product complex of the gas-phase protolysis Ir(MeCp)(cod) + HI → Ir(cod)I + MeCpH, singlet; MeCpH: 1-methylcyclopentadiene, cod: 1,5-cyclooctadiene by ωB97X-D3(BJ) => Ir-C distance (bond that the reaction breaks) 2.16 Å, Ir-C Mayer bond order (bond that the reaction breaks) 2.21, H-I distance (bond that the reaction breaks) 2.76 Å, H-I Mayer bond order (bond that the reaction breaks) 0.00, Ir-I distance (bond that the reaction forms) 2.70 Å, Ir-I Mayer bond order (bond that the reaction forms) 0.76
Ni(PF3)3 adsorbed on Al/Ni-terminated NiAl(110) precovered with 4.9 Al(CH3) per nm², 1.64 nm² cell by rev-vdW-DF2 (remark: this method missed its lab check on clean surfaces) => formation energy (against Ni(s), HF(g), PH3(g) and H2(g)) -6.68 eV, change in adsorption energy from the clean surface (positive if weaker) 0.04 eV
Ir(Me-amd)(CO)2 adsorbed on Si-terminated IrSi(011) (axes b < a < c), Me-amd: N,N'-dimethylacetamidinate by optB88-vdW//rev-vdW-DF2 (remark: the same calculation in rev-vdW-DF2 missed its lab check on binding energies) => harmonic free energy of adsorption at 10 Pa (200 °C) -1.71 eV, harmonic free energy of adsorption at 10 Pa (300 °C) -1.36 eV, harmonic free energy of adsorption at 10 Pa (400 °C) -1.01 eV
polar orthorhombic Hf0.5Zr0.5O2(111) thin film (space group Pca2_1) with rhodium (111) top and bottom electrodes shorted together, 6 cation planes thick, ordered alloy, fcc Rh strained to fit the film, abrupt single-domain model, polarization counted from cubic fluorite, at the interface that the polarization points toward by r2SCAN+rVV10 (remark: not checked against measurements) => areal density of contacts from the film's O to the electrode's Rh 6.6 per nm², shortest length of contacts from the film's O to the electrode's Rh 2.02 Å, mean length of contacts from the film's O to the electrode's Rh 2.06 Å, areal density of contacts from the film's Zr to the electrode's Rh 17.7 per nm², shortest length of contacts from the film's Zr to the electrode's Rh 2.87 Å, mean length of contacts from the film's Zr to the electrode's Rh 3.36 Å
Si-terminated HfSi(210) slab with SiH2Cl adsorbed (bulk axes b < c < a) by rev-vdW-DF2 => shortest bond from adsorbate Si to surface Hf 2.61 Å, shortest bond from adsorbate H to surface Hf 2.13 Å, shortest bond from adsorbate Cl to surface Hf 2.66 Å, longest Si-H bond length within the adsorbate 1.61 Å, Si-Cl bond length within the adsorbate 2.33 Å
amorphous Si3N4 with 4.3 NH2 and 4.3 NH per nm², reaction N-H* + Ru(EtCp)2 → N-Ru(EtCp)* + EtCpH (Ru(EtCp)2 = bis(ethylcyclopentadienyl)ruthenium) at a full inhibitor layer of CF3COOH (bound by CF3COOH + NH2* → C2O2F3* + NH3; 3.4 per nm²), less one molecule per cell,, 1.16 nm² cell, gas at 10 Pa by transition-state theory on ωB97M-V//r2SCAN+rVV10 (remark: not checked against measurements; its edge-sharing tetrahedra may be unusually reactive; one patch of a glass that a learned potential made; the slab has a lower form; with estimated vibrations) => Arrhenius activation energy of the reaction from the adsorbed state (250 °C) 3.25 eV, log10 of the rate constant of the reaction from the adsorbed state in s⁻¹ (250 °C) -18.4, log10 of the reverse rate constant in s⁻¹ (250 °C) 6.1, Arrhenius activation energy of desorption of the gaseous product (250 °C) 0.87 eV, log10 of the rate constant of desorption of the gaseous product in s⁻¹ (250 °C) 10.0, log10 of the reaction probability per collision (250 °C) -28.3
[Sn(HO2)2(OH)2(H2O)2] dissolved in water, octahedral, singlet, ligand bound by 2 O, protonated at O ×2; ligand, in any protonation state: peroxide by ωB97M-V/SMD//B3LYP-D4 with 12 explicit outer waters => total intrinsic atomic orbital charge on the outer waters 0.02 e
η-TiNi3, structure optimized with r2SCAN by HSE => product ρλ of resistivity and mean free path (constant mean free path, along a) 50.0 ×10⁻¹⁶ Ω m², product ρλ of resistivity and mean free path (constant mean free path, along c) 29.3 ×10⁻¹⁶ Ω m², product ρλ of resistivity and mean free path (constant mean free path, from the conductivity's mean over directions) 40.5 ×10⁻¹⁶ Ω m²
ordered Hf0.5Zr0.5O2 (Pc, no. 7), N–vacancy defect pair (N_O–V_O), polar orthorhombic phase, Hf and Zr in alternate (001) planes, charge 0, spin 1/2, on the O site with 1 Hf and 2 Zr at a mean 2.11 Å and the O site with 2 Hf and 2 Zr at a mean 2.19 Å, about C1 symmetry, nucleus: Hf with 5 O at 2.08 to 2.19 Å and 1 N at 2.13 Å, 3.93 Å from the atom with the most spin by PBEsol on HSE06 geometries (remark: the isotropic part lacks core polarization) => isotropic ¹⁷⁷Hf hyperfine coupling a 66.9 MHz, axial ¹⁷⁷Hf hyperfine coupling b (A∥ = a + 2b) 6.96 MHz
HfOF2 in the amorphous phase, reaction Hf(hfac)2* + F* + Hhfac(g) → Hf(hfac)3* + HF(g) at a top Hf atom (originally bonded to 6 F), surface area of 1.39 nm² per cell by ωB97M-V//r2SCAN+rVV10 (remark: not checked against measurements; a state may be metastable; crowded by its periodic images; one site of one small amorphous model) => reaction energy of the ligand's uptake -0.08 eV
adlayer of cod on Al/Ir-terminated IrAl(110), 1.02 nm² cell, cod: 1,5-cyclooctadiene by RPBE//rev-vdW-DF2 (remark: not checked against measurements; a forced packing, past saturation) => mean adsorption energy per adsorbate (negative if bound) (3.9 per nm²) 1.37 eV
third transition state in the aqueous cleavage of the Si-N bond of SiH2(NH2)-NHSiH3 (a cluster model of hydrogen-rich nitride or polysilazane) by water, 3 further explicit waters, in pure water, associative path; at this point: H transfer by ωB97M-V/SMD//B3LYP-D4 => Si-N Wiberg bond order (bond to the leaving group) 0.36, intrinsic atomic orbital charge on the central Si 1.27 e, intrinsic atomic orbital charge on the leaving N -0.94 e
reaction of adsorbed SiI with adsorbed H to give adsorbed HI and adsorbed Si on the Si-terminated (112) surface of tetragonal MoSi2 by harmonic transition-state theory on optB88-vdW//rev-vdW-DF2 (remark: the same calculation in rev-vdW-DF2 missed its lab check on barriers; only an estimate, as no saddle converged) => log10 of the backward rate constant in s⁻¹ (300 °C, per site at unit coverages) 11.7
Zn-Mo co-doped h-BN-like GaN (6.25% Zn, 2.08% Mo of cation sites), constrained to be planar, cell and ions relaxed to zero stress, single Ga44Zn3MoN48 SQS cell by HSE06 on r2SCAN+rVV10 geometries (remark: not checked against measurements) => highest filled level relative to the wurtzite phase's (aligned at the anions) 0.22 eV, lowest empty level relative to the wurtzite phase's (aligned at the anions) 0.35 eV
dissociation of adsorbed AlH2F into adsorbed AlHF and H on Rh(111) by harmonic transition-state theory on optB88-vdW//rev-vdW-DF2 (remark: the same calculation in rev-vdW-DF2 missed its lab check on barriers; a bond is so stretched that an adsorbate may be little more than its pieces) => log10 of the backward rate constant in s⁻¹ (300 °C, per site at unit coverages) 12.7
isolated neutral K–Ba diatomic system, lowest electronic state found, relative to the separated-atom limit by scalar-relativistic PBE0 (remark: not checked against measurements) => interaction energy (1.2 Å apart) 93.18 eV, interaction energy (1.3 Å apart) 66.77 eV, interaction energy (1.4 Å apart) 48.55 eV, interaction energy (1.5 Å apart) 35.21 eV, interaction energy (1.6 Å apart) 25.86 eV, interaction energy (1.8 Å apart) 14.31 eV